KAgO2 [Pmmm], temperature: 300 by Boltzmann equation in PET-MAD, on a structure that the potential relaxed and DFT didn't -> Tr(κL)/3 at 300 K (BTE, ML interatomic potential) 10.98 W/m·K, largest eigenvalue of the κl tensor at 300 K (MLIP + BTE) 26.17 W/m·K, lowest directional lattice thermal conductivity at 300 K from the Boltzmann transport equation with a machine-learning interatomic potential 3.04 W/m·K, ratio of largest to smallest principal lattice thermal conductivity at 300 K from the phonon Boltzmann equation with a machine-learnt potential 8.60, MLIP-BTE average κ_lat at 300 K with no isotope scattering 11.09 W/m·K, avg. phonon linewidth/frequency (300 K, BTE, ML potential) 2.01 %
tetragonal beryllium tin telluride Be14SnTe16 [P-42m, tetragonal], temperature: 300 by Boltzmann equation in PET-MAD, on a structure that the potential relaxed and DFT didn't -> Tr(κL)/3 at 300 K (BTE, ML interatomic potential) 15.72 W/m·K, largest eigenvalue of the κl tensor at 300 K (MLIP + BTE) 18.61 W/m·K, lowest directional lattice thermal conductivity at 300 K from the Boltzmann transport equation with a machine-learning interatomic potential 9.94 W/m·K, ratio of largest to smallest principal lattice thermal conductivity at 300 K from the phonon Boltzmann equation with a machine-learnt potential 1.87, MLIP-BTE average κ_lat at 300 K with no isotope scattering 18.98 W/m·K, avg. phonon linewidth/frequency (300 K, BTE, ML potential) 0.40 %
hexagonal zinc tungsten molybdenum nitride Zn4W4Mo3N14 [P-6m2, hexagonal], temperature: 300 by Boltzmann equation in PET-MAD, on a structure that the potential relaxed and DFT didn't -> Tr(κL)/3 at 300 K (BTE, ML interatomic potential) 27.56 W/m·K, MLIP-BTE average κ_lat at 300 K with no isotope scattering 34.04 W/m·K, avg. phonon linewidth/frequency (300 K, BTE, ML potential) 0.63 %, relative coherence contribution to the lattice thermal conductivity at 300 K (BTE, machine-learned potential) 1.09 %, proportion of heat-carrying phonon scattering due to 4-phonon interactions at 300 K (Peierls-Boltzmann equation, machine-learning force field) 11.6 %, phonon MFP at 50% of cumulative κL at 300 K from the Boltzmann transport equation with an MLIP 35.3 nm
cubic magnesium oxide MgO [Fm-3m, cubic], temperature: 300 by Boltzmann equation in PET-OMat, on a structure that the potential relaxed and DFT didn't -> Tr(κL)/3 at 300 K (BTE, ML interatomic potential) 44.90 W/m·K, largest eigenvalue of the κl tensor at 300 K (MLIP + BTE) 44.90 W/m·K, lowest directional lattice thermal conductivity at 300 K from the Boltzmann transport equation with a machine-learning interatomic potential 44.90 W/m·K, ratio of largest to smallest principal lattice thermal conductivity at 300 K from the phonon Boltzmann equation with a machine-learnt potential 1.00, MLIP-BTE average κ_lat at 300 K with no isotope scattering 49.66 W/m·K, avg. phonon linewidth/frequency (300 K, BTE, ML potential) 0.93 % [experiment: thermal conductivity 40 W/(m K) (ceramic, 293 K, dense)]
monoclinic magnesium nickel oxide Mg2NiO3 [C2/m, monoclinic], temperature: 300 by Boltzmann equation in PET-OMat, on a structure that the potential relaxed and DFT didn't (remark: without scattering by spins) -> Tr(κL)/3 at 300 K (BTE, ML interatomic potential) 18.88 W/m·K, largest eigenvalue of the κl tensor at 300 K (MLIP + BTE) 21.00 W/m·K, lowest directional lattice thermal conductivity at 300 K from the Boltzmann transport equation with a machine-learning interatomic potential 17.79 W/m·K, ratio of largest to smallest principal lattice thermal conductivity at 300 K from the phonon Boltzmann equation with a machine-learnt potential 1.18, MLIP-BTE average κ_lat at 300 K with no isotope scattering 19.64 W/m·K, κph(300 K) along a from Boltzmann transport with a machine-learned force field 20.87 W/m·K
orthorhombic cesium thallium antimonide Cs3TlSb2 [Ibam, orthorhombic], temperature: 300 by Boltzmann equation in PET-MAD, on a structure that the potential relaxed and DFT didn't -> Tr(κL)/3 at 300 K (BTE, ML interatomic potential) 0.31 W/m·K, largest eigenvalue of the κl tensor at 300 K (MLIP + BTE) 0.39 W/m·K, lowest directional lattice thermal conductivity at 300 K from the Boltzmann transport equation with a machine-learning interatomic potential 0.23 W/m·K, ratio of largest to smallest principal lattice thermal conductivity at 300 K from the phonon Boltzmann equation with a machine-learnt potential 1.68, MLIP-BTE average κ_lat at 300 K with no isotope scattering 0.31 W/m·K, avg. phonon linewidth/frequency (300 K, BTE, ML potential) 4.80 %
orthorhombic CdGa2GeN4 [Pmn21, orthorhombic], temperature: 300 by Boltzmann equation in PET-MAD, on a structure that the potential relaxed and DFT didn't -> Tr(κL)/3 at 300 K (BTE, ML interatomic potential) 42.88 W/m·K, largest eigenvalue of the κl tensor at 300 K (MLIP + BTE) 46.89 W/m·K, lowest directional lattice thermal conductivity at 300 K from the Boltzmann transport equation with a machine-learning interatomic potential 39.84 W/m·K, ratio of largest to smallest principal lattice thermal conductivity at 300 K from the phonon Boltzmann equation with a machine-learnt potential 1.18, MLIP-BTE average κ_lat at 300 K with no isotope scattering 45.86 W/m·K, avg. phonon linewidth/frequency (300 K, BTE, ML potential) 0.40 %
orthorhombic Be2Ge5N8 [Pnma, orthorhombic], temperature: 300 by Boltzmann equation in PET-MAD, on a structure that the potential relaxed and DFT didn't -> Tr(κL)/3 at 300 K (BTE, ML interatomic potential) 40.50 W/m·K, largest eigenvalue of the κl tensor at 300 K (MLIP + BTE) 48.96 W/m·K, lowest directional lattice thermal conductivity at 300 K from the Boltzmann transport equation with a machine-learning interatomic potential 30.28 W/m·K, ratio of largest to smallest principal lattice thermal conductivity at 300 K from the phonon Boltzmann equation with a machine-learnt potential 1.62, MLIP-BTE average κ_lat at 300 K with no isotope scattering 47.76 W/m·K, avg. phonon linewidth/frequency (300 K, BTE, ML potential) 0.33 %
cubic silver bismuth nickel oxide Ag2BiNi3O8 [P4332, cubic], temperature: 300 by Boltzmann equation in PET-OMat, on a structure that the potential relaxed and DFT didn't -> Tr(κL)/3 at 300 K (BTE, ML interatomic potential) 1.41 W/m·K, largest eigenvalue of the κl tensor at 300 K (MLIP + BTE) 1.41 W/m·K, lowest directional lattice thermal conductivity at 300 K from the Boltzmann transport equation with a machine-learning interatomic potential 1.41 W/m·K, ratio of largest to smallest principal lattice thermal conductivity at 300 K from the phonon Boltzmann equation with a machine-learnt potential 1.00, MLIP-BTE average κ_lat at 300 K with no isotope scattering 1.41 W/m·K, avg. phonon linewidth/frequency (300 K, BTE, ML potential) 3.40 %
trigonal Y5Mg4In17Sn4N30 [P3, trigonal], temperature: 300, grain: 50 by Boltzmann equation in PET-MAD, on a structure that the potential relaxed and DFT didn't -> Tr(κL)/3 at 300 K (BTE, ML interatomic potential) 20.37 W/m·K, largest eigenvalue of the κl tensor at 300 K (MLIP + BTE) 22.87 W/m·K, lowest directional lattice thermal conductivity at 300 K from the Boltzmann transport equation with a machine-learning interatomic potential 15.35 W/m·K, ratio of largest to smallest principal lattice thermal conductivity at 300 K from the phonon Boltzmann equation with a machine-learnt potential 1.49, MLIP-BTE average κ_lat at 300 K with no isotope scattering 20.61 W/m·K, avg. phonon linewidth/frequency (300 K, BTE, ML potential) 0.40 %
tetragonal Be2SeS [P-4m2, tetragonal], temperature: 300 by Boltzmann equation in PET-MAD, on a structure that the potential relaxed and DFT didn't -> Tr(κL)/3 at 300 K (BTE, ML interatomic potential) 84.84 W/m·K, largest eigenvalue of the κl tensor at 300 K (MLIP + BTE) 92.14 W/m·K, lowest directional lattice thermal conductivity at 300 K from the Boltzmann transport equation with a machine-learning interatomic potential 70.26 W/m·K, ratio of largest to smallest principal lattice thermal conductivity at 300 K from the phonon Boltzmann equation with a machine-learnt potential 1.31, MLIP-BTE average κ_lat at 300 K with no isotope scattering 113.24 W/m·K, avg. phonon linewidth/frequency (300 K, BTE, ML potential) 0.24 %
orthorhombic Cs2SrSiTe4 [P212121, orthorhombic], temperature: 300 by Boltzmann equation in PET-MAD, on a structure that the potential relaxed and DFT didn't -> Tr(κL)/3 at 300 K (BTE, ML interatomic potential) 0.22 W/m·K, largest eigenvalue of the κl tensor at 300 K (MLIP + BTE) 0.24 W/m·K, lowest directional lattice thermal conductivity at 300 K from the Boltzmann transport equation with a machine-learning interatomic potential 0.20 W/m·K, ratio of largest to smallest principal lattice thermal conductivity at 300 K from the phonon Boltzmann equation with a machine-learnt potential 1.23, MLIP-BTE average κ_lat at 300 K with no isotope scattering 0.22 W/m·K, avg. phonon linewidth/frequency (300 K, BTE, ML potential) 7.03 %